[PBE0-D3(BJ)//ωB97X-D3(BJ)] gas-phase dissociative ionization e⁻ + InMe3(NHMe2) → InMe2(NHMe2)⁺ + CH3 + 2 e⁻ (remark: not checked against measurements): thermochemical threshold energy at 0 K = 7.65 eV
[transition-state theory on rev-vdW-DF2//r²SCAN+rVV10] amorphous HfO2 with 6.7 OH per nm², reaction C2H2N3* + H* → triazole at a full inhibitor layer of 1,2,4-triazole (bound by triazole + OH* → C2H2N3* + H2O; 4.2 per nm²), 1.19 nm² cell (remark: r2SCAN+rVV10 missed its lab check on layers' densities and losses; one patch of a glass that a learned potential made; other bonds change too): Arrhenius activation energy of the forward reaction (250 °C) = 0.95 eV, log10 of the rate constant of the forward reaction in s⁻¹ (250 °C) = 4.6, log10 of the reverse rate constant in s⁻¹ (250 °C) = 5.4, Arrhenius activation energy of desorption of the gaseous product (250 °C) = 1.28 eV, log10 of the rate constant of desorption of the gaseous product in s⁻¹ (250 °C) = 4.9
[LAK ΔSCF on r²SCAN geometries] amorphous HfO2 between TiN(001) electrodes, N atom (bonded to 6 Ti at 2.09 to 2.15 Å; 3.0 Å from the defect's centre; 2.1 Å into the electrode from the electrode's outer plane) at an N vacancy (4.2 Å into the electrode from the electrode's outer plane) in a stack (remark: atoms' shifts narrowly missed their lab check; one small model of the interface; the stack has a lower, rebuilt form): core-level N 1s binding-energy shift (relative to the same atom without the defect) = 0.06 eV
[r²SCAN + defect scattering theory] diplatinum silicide (I4/mmm, no. 139), Si self-interstitial (Si_i) (remark: not checked against measurements): residual resistivity in the dilute limit (averaged over directions) = 6.32 μΩ cm per at.%, residual resistivity in the dilute limit (along a) = 7.84 μΩ cm per at.%, residual resistivity in the dilute limit (along c) = 3.28 μΩ cm per at.%
[LAK on r²SCAN geometries] SiGe:Bi (F-43m, N_Bi = 7.3×10²⁰ cm⁻³, 3.12% of Ge sites), ordered alloy, periodic array of neutral dopants, at the undoped r2SCAN lattice, no spin-orbit coupling (remark: the same calculation in HSE06 missed its lab check): optical effective mass (undoped host with as many electrons in rigid bands) = 0.376 m_e, unscreened plasma energy (undoped host with as many electrons in rigid bands) = 1.64 eV
[r²SCAN+rVV10] Sc-substituted wurtzite AlN (8.33% cation-site substitution), (0001) film at +2% biaxial strain, one quasi-random Al44Sc4N48 cell: mean Born effective charge of Al (perpendicular to c) = 2.56 e, mean Born effective charge of Al (along c) = 2.74 e, mean Born effective charge of Sc (perpendicular to c) = 2.91 e, mean Born effective charge of Sc (along c) = 3.24 e, mean Born effective charge of N (perpendicular to c) = -2.59 e, mean Born effective charge of N (along c) = -2.78 e
[r²SCAN on r²SCAN+rVV10 geometries] CH2-bridged OSG (SiCOH) with CH2 at 25% of the bridging sites (modeled as Si32C16O48H32), reaction Si-C + NH3 → Si-NH2 + H-C of one molecule with one Si-C bond, at one 1.88 Å bond picked for a low transition state, with the attacked Si bonded to 1 O and 3 C, and the leaving C to 2 H and 2 Si at angles of 103°, 112° and 120° to the bond (remark: the same calculation in r2SCAN+rVV10 missed its lab check on reaction energies; the glass is a bond-switching model): reaction energy (from the free gas and the empty glass, negative if favourable) = -0.20 eV
[RPBE on r²SCAN geometries] ruthenium (P63/mmc, no. 194), gallium on a ruthenium site at a coherent twin boundary (CTB) on (10-11) (remark: not checked against measurements): segregation energy (on the tighter site in the fault plane, negative if bound) = -0.433 eV
[optB88-vdW//rev-vdW-DF2] the reaction AlHCl2* → AlCl2* + H* on Al/Co-terminated CoAl(110) (remark: this method puts whole depositions too far uphill): reaction energy (each species adsorbed separately) = -0.09 eV
[RPBE + harmonic transition-state theory on rescaled rev-vdW-DF2 geometries and vibrations] near-surface N out-diffusion in W(110), the most weakly bound atom of an adsorbed layer of 5.3 N atoms/nm² (3 per cell), with the others left on the surface, from its most stable site up to 2.15 Å deep to that on the surface (remark: not checked against measurements): log10 of the rate constant in s⁻¹ (200 °C) = 5.1, log10 of the rate constant in s⁻¹ (300 °C) = 6.4, log10 of the rate constant in s⁻¹ (400 °C) = 7.4
[GGA-PBEsol] 4H-SiC(0001), with one H on each top Si atom, band of the rock of CH3 bonded to Si (the 2nd highest in wavenumber of 3 such; 2 modes per cell) at the reacting site after the step Si-H* + SiMe3(NMe2) → Si-SiMe3* + HNMe2, 1.0 nm² cell (remark: not checked against measurements; the product may have lower forms; rough, from few k-points): infrared intensity (per cell, summed over both in-plane directions) = 210 km/mol
[scalar-relativistic LDA] Mg–Tl pair (neutral atoms, isolated), lowest electronic state found, relative to the separate atoms (remark: not checked against measurements; lacks spin-orbit coupling, which matters here): interaction energy (1.5 Å apart) = 16.52 eV, interaction energy (1.6 Å apart) = 11.46 eV, interaction energy (1.8 Å apart) = 5.320 eV, interaction energy (2 Å apart) = 2.188 eV, interaction energy (2.2 Å apart) = 0.583 eV, interaction energy (2.4 Å apart) = -0.215 eV
[rev-vdW-DF2//r²SCAN+rVV10] amorphous Si3N4 with 4.3 NH2 and 4.3 NH per nm², carrying the product of Ru(chd)(CO)3 → Ru(chd)(CO)2* + CO, H2 adsorbed, 1.16 nm² cell (remark: not checked against measurements; one patch of a glass that a learned potential made; the slab has a lower form): molecular adsorption energy (negative if bound) = -0.18 eV
[PBEsol + harmonic transition-state theory on rescaled r²SCAN geometries and vibrations] molybdenum (Im-3m, no. 229), F_i diffusion (remark: not checked against measurements; most of the impurity would be trapped at vacancies, so a measured diffusivity would be lower): log10 of the diffusivity in m²/s (100 °C) = -9.9, log10 of the diffusivity in m²/s (400 °C) = -8.6, log10 of the diffusivity in m²/s (800 °C) = -8.0, activation energy of diffusion (Arrhenius slope at 400 °C) = 0.21 eV, log10 of the diffusion prefactor D0 in m²/s (400 °C) = -7.0
[harmonic transition-state theory on RPBE//rev-vdW-DF2] surface decomposition of MoOBr3* to MoBr3* + O* on the Si termination of tetragonal-phase MoSi2(112) (remark: the saddle has no imaginary mode on a rigid slab; the saddle is mainly another motion than the bond's breaking; further bonds break past the saddle): log10 of the forward rate constant in s⁻¹ (200 °C) = 11.5, log10 of the forward rate constant in s⁻¹ (300 °C) = 11.6, log10 of the forward rate constant in s⁻¹ (400 °C) = 11.8, log10 of the backward rate constant in s⁻¹ (300 °C, per site at unit coverages) = 3.7
[transition-state theory on rev-vdW-DF2//r²SCAN+rVV10] Cu2O(100) with 5.6×10¹⁴ cm⁻² bridging OH (copper native oxide model), reaction MoCp2H2 → MoH(C5H5)2* + H* (MoCp2H2 = bis(cyclopentadienyl)dihydridomolybdenum), 1.43 nm² cell, gas at 10 Pa (remark: this method missed its lab check on sticking probabilities; a lower path may exist; the product can fall back, so it assumes a further step that takes 1 s): log10 of the net rate per site in s⁻¹, ignoring competing reactions (150 °C) = -11.2, log10 of the net rate per site in s⁻¹, ignoring competing reactions (250 °C) = -9.2, log10 of the net rate per site in s⁻¹, ignoring competing reactions (350 °C) = -8.9, log10 of the net rate per site in s⁻¹, ignoring competing reactions (450 °C) = -9.5
[HSE06 on r²SCAN geometries] a-InGaZnO (In:Ga:Zn = 2:1:1), Ga atom (bonded to 4 O; 3.28 Å from the defect) at interstitial H (charge -1; as H on metal; nearest metals Ga at 1.6 Å, In at 2.1 Å, Ga at 2.9 Å, Ga at 3.3 Å and Ga at 3.7 Å) (remark: such values missed their lab check; a learned potential made the glass; usually not the lowest form at this charge; includes a lasting rearrangement of the glass): quadrupole coupling C_Q of ⁷¹Ga = 4.9 MHz
[r²SCAN ΔSCF on r²SCAN+rVV10 geometries] bare AlN(10-10), C atom (bonded to 3 H and Al; one of 2 alike) of intact adsorbed AlMe3, coverage 1.08 per nm² (remark: its lab check passed, but had no case like this; at best metastable, as a reacted form is lower): core-level C 1s binding energy (from the vacuum level of the adsorbate-free surface, calibrated to one measured line) = 287.91 eV
[rev-vdW-DF2] the reaction IrCl(CO)2* → IrCl(CO)* + CO* on Ir(111) (remark: this method missed its lab check): activation barrier from the adsorbed reactant = 0.41 eV
[harmonic transition-state theory on RPBE//rev-vdW-DF2] loss of one H atom from adsorbed CH3CH2CH2CH3 to the surface, forming CH3CH2CH2CH2* and H*, on Al-terminated RuAl(100) (remark: the reactant is unbound in this method, so this means little): log10 of the forward rate constant in s⁻¹ (200 °C) = -5.1, log10 of the forward rate constant in s⁻¹ (300 °C) = -2.2, log10 of the forward rate constant in s⁻¹ (400 °C) = -0.1
[transition-state theory on RPBE//r²SCAN+rVV10] clean Si(001)-(2×1) surface, reaction PH3(g) → PH2* + H* (dissociative adsorption) at the two atoms of one dimer (bare Si and bare Si), 2.36 nm² cell (remark: r2SCAN+rVV10 missed its lab check on barriers): log10 of the rate constant of crossing the barrier in s⁻¹ (from the adsorbed state, 1000 °C) = 10.2
[PBEsol on r²SCAN geometries] nickel disilicide (Fm-3m, no. 225), [100](001) slip, between atomic planes 1.39 Å apart, under 3% tensile strain along the plane's normal, counting the work against that constant stress (remark: not checked against measurements): unstable stacking fault energy (relaxed only along the normal) = 1471 mJ/m²
[ωB97M-V with measured sublimation enthalpies and rev-vdW-DF2's formation energy of the solid] reaction ScCp3(g) + 5/2 [AlI3]2(g) + 8 H2(g) → Al3Sc(s) + 2 AlCp(g) + CpH(g) + 15 HI(g) (remark: this method missed its lab check): reaction enthalpy at 298 K = 19.24 eV
[r²SCAN] S substituting for Si at the Σ5 (310)[001] symmetric tilt grain boundary in fluorite CoSi2, substituting on the most open Si site, one solute atom per 0.89 nm² (remark: not checked against measurements): segregation energy from a substitutional site in bulk CoSi2 (negative if bound) = -1.34 eV